* amorphous indium zinc oxide with an atomic In:Zn ratio of 5:1, O atom (bonded to 3 In; 3.21 Å from the defect) at an O vacancy (charge 0; the missing O was bonded to 3 In; nearest metals In at 1.9 Å, In at 2.5 Å, In at 2.5 Å, In at 3.1 Å and In at 3.3 Å): r2SCAN (remark: not checked against measurements; a learned potential made the glass; it may ionize in a larger cell; with the core hole its sign may differ) O 1s binding energy shift without final-state effects, relative to the O average in the defect-free film -0.32 eV, change in the atom's initial-state O 1s binding energy on introducing the defect 0.00 eV
* amorphous gallium zinc oxide with an atomic Ga:Zn ratio of 1:5, O atom (bonded to 1 Ga and 3 Zn; 2.83 Å from the defect) at an O vacancy holding one H (charge +1; as H on metal; the missing O was bonded to 2 Ga and 1 Zn; nearest metals Ga at 1.7 Å, Zn at 1.8 Å, Ga at 3.0 Å, Zn at 3.5 Å and Zn at 3.5 Å): r2SCAN (remark: not checked against measurements; a learned potential made the glass; includes a lasting rearrangement of the glass; without the cell's charged background, about 0.2 eV higher per unit of positive charge; with the core hole its sign may differ) O 1s binding energy shift without final-state effects, relative to the O average in the defect-free film -0.19 eV, change in the atom's initial-state O 1s binding energy on introducing the defect -0.23 eV
* amorphous phase of In-Ga-Zn-O with 2:1:2 cation stoichiometry, O atom (bonded to 2 In and 1 Zn; 3.16 Å from the defect) at an O vacancy holding one H (charge +1; as H on metal; the missing O was bonded to 3 In and 1 Zn; nearest metals Zn at 1.8 Å, In at 2.2 Å, In at 2.4 Å, In at 2.6 Å and In at 3.2 Å): r2SCAN (remark: not checked against measurements; a learned potential made the glass; without the cell's charged background, about 0.2 eV higher per unit of positive charge; with the core hole its sign may differ) O 1s binding energy shift without final-state effects, relative to the O average in the defect-free film -0.48 eV, change in the atom's initial-state O 1s binding energy on introducing the defect 0.01 eV
* a-InGaZnO4 obtained at a quenching rate of 3 K ps⁻¹, O atom (bonded to 2 In and 2 Ga; 2.80 Å from the defect) at interstitial H (charge +1; as a hydroxyl; nearest metals Zn at 2.4 Å, In at 2.6 Å, In at 2.7 Å, In at 2.8 Å and In at 2.8 Å): r2SCAN (remark: not checked against measurements; a learned potential made the glass; without the cell's charged background, about 0.2 eV higher per unit of positive charge; with the core hole its sign may differ) O 1s binding energy shift without final-state effects, relative to the O average in the defect-free film -0.17 eV, change in the atom's initial-state O 1s binding energy on introducing the defect 0.02 eV
* amorphous phase of In-Ga-Zn-O with 1:4:1 cation stoichiometry, O atom (bonded to 2 In and 1 Ga; 3.92 Å from the defect) at an O vacancy holding one H (charge +1; as H on metal; the missing O was bonded to 1 In and 2 Ga; nearest metals Ga at 1.7 Å, Ga at 1.9 Å, In at 2.2 Å, Ga at 3.4 Å and In at 3.4 Å): r2SCAN (remark: not checked against measurements; a learned potential made the glass; without the cell's charged background, about 0.2 eV higher per unit of positive charge; with the core hole its sign may differ) O 1s binding energy shift without final-state effects, relative to the O average in the defect-free film -0.86 eV, change in the atom's initial-state O 1s binding energy on introducing the defect 0.08 eV
* amorphous indium zinc oxide with an atomic In:Zn ratio of 1:1, O atom (bonded to 2 In and 2 Zn; 2.78 Å from the defect) at interstitial H (charge +1; as a hydroxyl; nearest metals Zn at 2.3 Å, Zn at 2.5 Å, In at 2.7 Å, Zn at 2.7 Å and In at 2.9 Å): r2SCAN (remark: not checked against measurements; a learned potential made the glass; includes a lasting rearrangement of the glass; without the cell's charged background, about 0.2 eV higher per unit of positive charge; with the core hole its sign may differ) O 1s binding energy shift without final-state effects, relative to the O average in the defect-free film 0.23 eV, change in the atom's initial-state O 1s binding energy on introducing the defect -0.07 eV
* amorphous phase of In-Ga-Zn-O with 3:2:1 cation stoichiometry, O atom (bonded to 1 In, 2 Ga and 1 Zn; 3.50 Å from the defect) at interstitial H (charge -1; as a hydroxyl; nearest metals Ga at 2.4 Å, In at 2.8 Å, In at 2.9 Å, In at 3.1 Å and Ga at 3.1 Å): r2SCAN (remark: not checked against measurements; a learned potential made the glass; metals trap two of the electrons, and in HSE06 such forms are almost never as stable as charge +1; includes a lasting rearrangement of the glass; without the cell's charged background, about 0.2 eV higher per unit of positive charge; with the core hole its sign may differ) O 1s binding energy shift without final-state effects, relative to the O average in the defect-free film 0.58 eV, change in the atom's initial-state O 1s binding energy on introducing the defect -0.03 eV
* amorphous indium zinc oxide with an atomic In:Zn ratio of 2:1, O atom (bonded to 4 In; 2.60 Å from the defect) at an O vacancy holding one H (charge +1; as H on metal; the missing O was bonded to 3 In and 1 Zn; nearest metals Zn at 2.2 Å, In at 2.2 Å, In at 2.3 Å, In at 2.3 Å and Zn at 3.4 Å): r2SCAN (remark: not checked against measurements; a learned potential made the glass; without the cell's charged background, about 0.2 eV higher per unit of positive charge; with the core hole its sign may differ) O 1s binding energy shift without final-state effects, relative to the O average in the defect-free film -0.08 eV, change in the atom's initial-state O 1s binding energy on introducing the defect -0.23 eV
* amorphous indium zinc oxide with an atomic In:Zn ratio of 1:2, O atom (bonded to 1 In and 3 Zn; 2.77 Å from the defect) at an O vacancy holding one H (charge +1; as H on metal; the missing O was bonded to 2 In and 2 Zn; nearest metals Zn at 2.0 Å, Zn at 2.1 Å, In at 2.1 Å, In at 2.4 Å and Zn at 3.4 Å): r2SCAN (remark: not checked against measurements; a learned potential made the glass; without the cell's charged background, about 0.2 eV higher per unit of positive charge; with the core hole its sign may differ) O 1s binding energy shift without final-state effects, relative to the O average in the defect-free film 0.05 eV, change in the atom's initial-state O 1s binding energy on introducing the defect 0.27 eV
* amorphous phase of In-Ga-Zn-O with 4:2:3 cation stoichiometry, O atom (bonded to 1 In and 3 Zn; 3.94 Å from the defect) at an O vacancy (charge +2; the missing O was bonded to 1 In, 1 Ga and 1 Zn; nearest metals Zn at 2.1 Å, Ga at 2.4 Å, In at 2.5 Å, In at 3.0 Å and Zn at 3.0 Å): r2SCAN (remark: not checked against measurements; a learned potential made the glass; without the cell's charged background, about 0.2 eV higher per unit of positive charge; with the core hole its sign may differ) O 1s binding energy shift without final-state effects, relative to the O average in the defect-free film -0.40 eV, change in the atom's initial-state O 1s binding energy on introducing the defect -0.38 eV
* amorphous indium zinc oxide with an atomic In:Zn ratio of 1:3, O atom (bonded to 1 In and 2 Zn; 1.50 Å from the defect) at interstitial H (charge -1; as a hydroxyl; nearest metals Zn at 2.3 Å, Zn at 2.4 Å, In at 2.7 Å, Zn at 2.7 Å and Zn at 2.8 Å): r2SCAN (remark: not checked against measurements; a learned potential made the glass; it may ionize in a larger cell; metals trap two of the electrons, and in HSE06 such forms are almost never as stable as charge +1; without the cell's charged background, about 0.2 eV higher per unit of positive charge; with the core hole its sign may differ) O 1s binding energy shift without final-state effects, relative to the O average in the defect-free film 0.01 eV, change in the atom's initial-state O 1s binding energy on introducing the defect 0.15 eV
* non-crystalline In2O3, O atom (bonded to 4 In; 3.40 Å from the defect) at interstitial H (charge -1; as a hydroxyl; nearest metals In at 2.6 Å, In at 2.6 Å, In at 2.8 Å, In at 2.9 Å and In at 3.0 Å): r2SCAN (remark: not checked against measurements; a learned potential made the glass; it may ionize in a larger cell; metals trap two of the electrons, and in HSE06 such forms are almost never as stable as charge +1; includes a lasting rearrangement of the glass; without the cell's charged background, about 0.2 eV higher per unit of positive charge; with the core hole its sign may differ) O 1s binding energy shift without final-state effects, relative to the O average in the defect-free film 0.34 eV, change in the atom's initial-state O 1s binding energy on introducing the defect 0.12 eV
* amorphous indium gallium oxide with an atomic In:Ga ratio of 3:1, O atom (bonded to 4 In; 2.34 Å from the defect) at an O vacancy (charge +2; the missing O was bonded to 4 In; nearest metals In at 2.4 Å, In at 2.5 Å, In at 2.6 Å, In at 3.1 Å and In at 3.2 Å): r2SCAN (remark: not checked against measurements; a learned potential made the glass; includes a lasting rearrangement of the glass; without the cell's charged background, about 0.2 eV higher per unit of positive charge; with the core hole its sign may differ) O 1s binding energy shift without final-state effects, relative to the O average in the defect-free film 0.25 eV, change in the atom's initial-state O 1s binding energy on introducing the defect 0.26 eV
* non-crystalline Ga2O3, O atom (bonded to 3 Ga; 2.70 Å from the defect) at interstitial H (charge -1; as a hydroxyl; nearest metals Ga at 2.4 Å, Ga at 2.7 Å, Ga at 2.8 Å, Ga at 2.9 Å and Ga at 3.1 Å): r2SCAN (remark: not checked against measurements; a learned potential made the glass; metals trap two of the electrons, and in HSE06 such forms are almost never as stable as charge +1; without the cell's charged background, about 0.2 eV higher per unit of positive charge; with the core hole its sign may differ) O 1s binding energy shift without final-state effects, relative to the O average in the defect-free film 0.23 eV, change in the atom's initial-state O 1s binding energy on introducing the defect -0.07 eV
* amorphous phase of In-Ga-Zn-O with 1:3:6 cation stoichiometry, O atom (bonded to 1 In, 1 Ga and 2 Zn; 3.15 Å from the defect) at interstitial H (charge +1; as a hydroxyl; nearest metals Zn at 2.4 Å, Zn at 2.5 Å, Zn at 2.6 Å, Zn at 2.8 Å and Zn at 2.9 Å): r2SCAN (remark: not checked against measurements; a learned potential made the glass; includes a lasting rearrangement of the glass; without the cell's charged background, about 0.2 eV higher per unit of positive charge; with the core hole its sign may differ) O 1s binding energy shift without final-state effects, relative to the O average in the defect-free film 0.05 eV, change in the atom's initial-state O 1s binding energy on introducing the defect -0.06 eV
* amorphous indium zinc oxide with an atomic In:Zn ratio of 1:5, O atom (bonded to 1 In and 3 Zn; 2.59 Å from the defect) at an O vacancy holding two H (charge 0; as two H on metals; the missing O was bonded to 1 In and 3 Zn; nearest metals Zn at 2.0 Å, Zn at 2.1 Å, In at 2.4 Å, Zn at 2.6 Å and Zn at 2.6 Å): r2SCAN (remark: not checked against measurements; a learned potential made the glass; with the core hole its sign may differ) O 1s binding energy shift without final-state effects, relative to the O average in the defect-free film 0.28 eV, change in the atom's initial-state O 1s binding energy on introducing the defect 0.20 eV
* amorphous phase of In-Ga-Zn-O with 3:1:1 cation stoichiometry, O atom (bonded to 1 In, 1 Ga and 1 Zn; 2.17 Å from the defect) at interstitial H (charge +1; as a hydroxyl; nearest metals In at 2.6 Å, Zn at 2.7 Å, In at 2.7 Å, Ga at 2.7 Å and In at 2.8 Å): r2SCAN (remark: not checked against measurements; a learned potential made the glass; without the cell's charged background, about 0.2 eV higher per unit of positive charge; with the core hole its sign may differ) O 1s binding energy shift without final-state effects, relative to the O average in the defect-free film -0.11 eV, change in the atom's initial-state O 1s binding energy on introducing the defect 0.20 eV
* amorphous phase of In-Ga-Zn-O with 2:2:1 cation stoichiometry, O atom (bonded to 2 In, 1 Ga and 1 Zn; 3.64 Å from the defect) at interstitial H (charge +1; as a hydroxyl; nearest metals In at 2.5 Å, In at 2.7 Å, In at 2.7 Å, In at 2.7 Å and Zn at 2.7 Å): r2SCAN (remark: not checked against measurements; a learned potential made the glass; includes a lasting rearrangement of the glass; without the cell's charged background, about 0.2 eV higher per unit of positive charge; with the core hole its sign may differ) O 1s binding energy shift without final-state effects, relative to the O average in the defect-free film -0.29 eV, change in the atom's initial-state O 1s binding energy on introducing the defect -0.02 eV
* amorphous phase of In-Ga-Zn-O with 10:1:1 cation stoichiometry, O atom (bonded to 3 In and 1 Ga; 3.51 Å from the defect) at an O vacancy (charge +2; the missing O was bonded to 4 In; nearest metals In at 2.1 Å, In at 2.4 Å, In at 2.6 Å, In at 2.6 Å and Zn at 3.4 Å): r2SCAN (remark: not checked against measurements; a learned potential made the glass; without the cell's charged background, about 0.2 eV higher per unit of positive charge; with the core hole its sign may differ) O 1s binding energy shift without final-state effects, relative to the O average in the defect-free film -0.09 eV, change in the atom's initial-state O 1s binding energy on introducing the defect 0.12 eV
* amorphous phase of In-Ga-Zn-O with 2:3:1 cation stoichiometry, O atom (bonded to 1 In, 2 Ga and 1 Zn; to 1 In and 2 Ga without the defect; 2.78 Å from the defect) at an O vacancy (charge +2; the missing O was bonded to 2 In, 1 Ga and 1 Zn; nearest metals Ga at 1.7 Å, Zn at 2.1 Å, In at 2.4 Å, In at 2.5 Å and In at 3.5 Å): r2SCAN (remark: not checked against measurements; a learned potential made the glass; includes a lasting rearrangement of the glass; without the cell's charged background, about 0.2 eV higher per unit of positive charge; with the core hole its sign may differ) O 1s binding energy shift without final-state effects, relative to the O average in the defect-free film 0.09 eV, change in the atom's initial-state O 1s binding energy on introducing the defect 0.13 eV
* amorphous gallium zinc oxide with an atomic Ga:Zn ratio of 2:1, O atom (bonded to 2 Ga; to 2 Ga and 1 Zn without the defect; 2.49 Å from the defect) at an O vacancy holding two H (charge +2; as one H on metal and a hydroxyl; the missing O was bonded to 3 Ga; nearest metals Ga at 1.6 Å, Ga at 2.0 Å, Ga at 2.7 Å, Ga at 3.4 Å and Ga at 3.4 Å): r2SCAN (remark: not checked against measurements; a learned potential made the glass; includes a lasting rearrangement of the glass; without the cell's charged background, about 0.2 eV higher per unit of positive charge; with the core hole its sign may differ) O 1s binding energy shift without final-state effects, relative to the O average in the defect-free film -0.48 eV, change in the atom's initial-state O 1s binding energy on introducing the defect -0.02 eV
* amorphous phase of In-Ga-Zn-O with 5:1:6 cation stoichiometry, O atom (bonded to 3 In and 1 Ga; 3.42 Å from the defect) at an O vacancy (charge +2; the missing O was bonded to 2 In and 2 Zn; nearest metals Zn at 1.9 Å, In at 2.2 Å, In at 2.3 Å, Zn at 2.6 Å and Ga at 3.2 Å): r2SCAN (remark: not checked against measurements; a learned potential made the glass; without the cell's charged background, about 0.2 eV higher per unit of positive charge; with the core hole its sign may differ) O 1s binding energy shift without final-state effects, relative to the O average in the defect-free film 0.34 eV, change in the atom's initial-state O 1s binding energy on introducing the defect 0.04 eV
* amorphous phase of In-Ga-Zn-O with 1:1:2 cation stoichiometry, O atom (bonded to 2 Ga and 1 Zn; 3.48 Å from the defect) at an O vacancy holding two H (charge 0; as two H on metals; the missing O was bonded to 3 In and 1 Zn; nearest metals In at 2.1 Å, Zn at 2.3 Å, In at 2.5 Å, In at 2.6 Å and Zn at 3.4 Å): r2SCAN (remark: not checked against measurements; a learned potential made the glass; includes a lasting rearrangement of the glass; with the core hole its sign may differ) O 1s binding energy shift without final-state effects, relative to the O average in the defect-free film 0.48 eV, change in the atom's initial-state O 1s binding energy on introducing the defect 0.10 eV
* amorphous gallium zinc oxide with an atomic Ga:Zn ratio of 5:1, O atom (bonded to 3 Ga and 1 Zn; 3.31 Å from the defect) at an O vacancy holding one H (charge -1; as H on metal; the missing O was bonded to 2 Ga and 1 Zn; nearest metals Ga at 1.2 Å, Ga at 1.8 Å, Zn at 2.5 Å, Ga at 3.3 Å and Ga at 3.3 Å): r2SCAN (remark: not checked against measurements; a learned potential made the glass; metals trap two of the electrons, and in HSE06 such forms are almost never as stable as charge +1; without the cell's charged background, about 0.2 eV higher per unit of positive charge; with the core hole its sign may differ) O 1s binding energy shift without final-state effects, relative to the O average in the defect-free film 0.80 eV, change in the atom's initial-state O 1s binding energy on introducing the defect -0.14 eV